Calculated properties

Within LDA (VWN), the RuFe₂Ni (110) surface (space group No. 123) (4.2-Å-thick slab) is found to have a density of states within about 0.2 eV of the Fermi level of 1.843 states/eV per atom, a spin polarisation near the Fermi level of -7.03 % and a largest spin moment on one atom of 2.806 μB.